1. Br-passivated Si(001)-(2×1), neutral Te atom on Si's site, 2.36 nm² cell: r2SCAN+rVV10 mean Te–host bond distance at a ninth-layer site 2.67 Å, mean nearest-neighbour Te–host distance in the top atomic layer at a site bared of its Br 2.64 Å